[OFR2] NiTlSe [No. 12] (remark: doubtful: it includes the strain energy of another functional's geometry): ΔHf = -0.24 eV per atom
[MACE-MPA-0 (machine-learned potential)] NbMo7 [No. 123]: ΔHf = -0.05 eV per atom
[AM05] NiAgRu6 [P2/m] (remark: doubtful: it includes the strain energy of another functional's geometry): ΔHf = 0.24 eV per atom
[PET-OMat-S (machine-learned potential)] CaAgAs [No. 187]: ΔHf = -0.72 eV per atom
[PET-MAD-S 1.6 (machine-learned potential)] GeSi6C [No. 38]: ΔHf = 0.22 eV per atom
[PET-OMat-S (machine-learned potential)] MoFe8 [I4/mmm]: ΔHf = 0.11 eV per atom
[HSE] Zr3Si5C8 [No. 156] (remark: doubtful: it includes the strain energy of another functional's geometry): ΔHf = -0.06 eV per atom
[r²SCAN] La3Pt2O7 [No. 139]: ΔHf = -2.19 eV per atom
[r2SCAN+rVV10] TaSn2S2Se4 [P3m1]: ΔHf = -0.62 eV per atom
[GGA-PBEsol] MgLa2SiO6 [No. 148]: ΔHf = -3.31 eV per atom
[AM05] Cu2CdSnSe3Te [No. 40] (remark: doubtful: it includes the strain energy of another functional's geometry): ΔHf = -0.21 eV per atom
[PBEsol+D3(BJ)] stannite Cu2CdSnS4 [No. 121]: ΔHf = -0.52 eV per atom
[RPA@r2SCAN] GaSe [No. 225]: ΔHf = -0.40 eV per atom [lab value: GaSe (phase not stated): formation enthalpy -161.2 kJ/mol]
[HSE] TiVMn2S8 [No. 1] (remark: doubtful: it includes the strain energy of another functional's geometry): ΔHf = -0.89 eV per atom
[r2SCAN+SOC] Ta3Mo5 [No. 123]: ΔHf = -0.20 eV per atom
[vdW-DF-C09] Ti5Mo [Amm2] (remark: doubtful: it includes the strain energy of another functional's geometry): ΔHf = 0.01 eV per atom